With r2SCAN+rVV10//rev-vdW-DF2, we obtain for the elementary step NO* → N* + O* on the Ru/Si-terminated (110) surface of RuSi in the CsCl structure (remark: the same calculation in rev-vdW-DF2 missed its lab check) an energy barrier for the surface reaction from the adsorbed initial state of 0.50 eV.
Calculations on TaF2* → TaF* + F* on the Si-terminated TaSi2(10-12) surface with RPBE//rev-vdW-DF2 yield an energy barrier for the surface reaction from the adsorbed initial state of 0.21 eV.
With r2SCAN+rVV10//rev-vdW-DF2, we obtain for Al(CH3)2ClF* ⟶ Al(CH3)2Cl* + F* at the Al-terminated (110) facet of γ-phase TiAl (remark: the same calculation in rev-vdW-DF2 missed its lab check; the slab's lower magnetic state isn't used) an energy barrier for the surface reaction from the adsorbed initial state of 1.32 eV.
With RPBE//rev-vdW-DF2, we obtain for the reaction C2H2* → 2 CH* on Mo(111) (remark: the saddle has no imaginary mode on a rigid slab) an energy barrier for the surface reaction from the adsorbed initial state of 0.88 eV and an apparent activation barrier, referenced to the gas-phase reactant of -1.71 eV.
With rev-vdW-DF2, we obtain for scission of surface-bound CNC(CH2)NC into surface-bound CH2CNC and CN on the Co/Si termination of CoSi(100) (remark: this method missed its lab check) an energy barrier for the surface reaction from the adsorbed initial state of 1.08 eV.
With RPBE//rev-vdW-DF2, we obtain for the decomposition of chemisorbed or physisorbed CH2N to surface-bound CH2 and N on Al/Rh-terminated RhAl(110) an energy barrier for the surface reaction from the adsorbed initial state of 2.20 eV.
Calculations on the reaction Ru(cymene)(tmm)* → Ru(cymene)* + tmm* on Ru(0001) precovered with 10.1 H per nm² (1.59 nm² cell, cymene: p-cymene, tmm: trimethylenemethane) with RPBE//rev-vdW-DF2 (remark: the search may have missed a lower arrangement of the layer; the path may rise further; only an estimate, as no saddle converged; the reactant is unbound in this method, so this means little; the top lies below the separated reactants or products) yield an energy barrier for the surface reaction from the adsorbed initial state of -0.93 eV.
With RPBE//rev-vdW-DF2, we obtain for the reaction CH2C(CH)OH* → CH2C(CH)O* + H* on Rh(111) an energy barrier for the surface reaction from the adsorbed initial state of 1.00 eV.
With optB88-vdW//rev-vdW-DF2, we obtain for the elementary step SiH2F* + * → SiHF* + H* on Ir(111) (remark: the same calculation in rev-vdW-DF2 missed its lab check; the saddle is mainly another motion than the bond's breaking) an energy barrier for the surface reaction from the adsorbed initial state of 0.01 eV.
Calculations on the surface reaction Ta(NH)I5* → TaI5* + NH* on the N termination of ε-phase TaN(10-11) with optB88-vdW//rev-vdW-DF2 (remark: the same calculation in rev-vdW-DF2 missed its lab check; a pose with a barely broken bond is lower; the path may rise further; the barrier may be far too high, as the path may not begin at the reactant's lowest pose; only an estimate, as no saddle converged; a reactant or product has no intact minimum) yield an energy barrier for the surface reaction from the adsorbed initial state of 0.22 eV.
With r2SCAN+rVV10//rev-vdW-DF2, we obtain for the surface reaction CCCCC_ads → CCCC_ads + C_ads at the Al-terminated (100) surface of RuAl (remark: the same calculation in rev-vdW-DF2 missed its lab check; a much lower path may exist) an energy barrier for the surface reaction from the adsorbed initial state of 2.03 eV.
With rev-vdW-DF2, we obtain for the reaction OSiO* → SiO* + O* on Al/Sc-terminated Al3Sc(111) (remark: this method missed its lab check) an energy barrier for the surface reaction from the adsorbed initial state of 0.22 eV.
With rev-vdW-DF2, we obtain for SiH2CH2CHCH2* decomposition to CH2CHCH2* + SiH2* on an Ni-terminated δ-Ni2Si(100) slab with axes labelled so that b < a < c (remark: this method missed its lab check) an energy barrier for the surface reaction from the adsorbed initial state of 1.10 eV.
With RPBE//rev-vdW-DF2, we obtain for CH3CH2CH2CH3* → CH3CH2CH2CH2* + H* on the Si-terminated Mo3Si(110) surface (remark: the barrier may be too low, as DFT didn't follow the whole path; the reactant is unbound in this method, so this means little) an energy barrier for the surface reaction from the adsorbed initial state of 1.34 eV.
With rev-vdW-DF2, we obtain for the elementary step cyclo[CCHCH2CHCHCHCHCH]* → cyclo[CCCH2CHCHCHCHCH]* + H* over Si-terminated IrSi(011) (lattice parameters b < a < c) (remark: this method missed its lab check) an energy barrier for the surface reaction from the adsorbed initial state of 1.00 eV.
With r2SCAN+rVV10//rev-vdW-DF2, we obtain for MoO2(NH)Cl2* → MoO2Cl2* + NH* on the Mo/N-terminated β-Mo2N(001) surface (remark: the same calculation in rev-vdW-DF2 missed its lab check) an energy barrier for the surface reaction from the adsorbed initial state of 1.38 eV.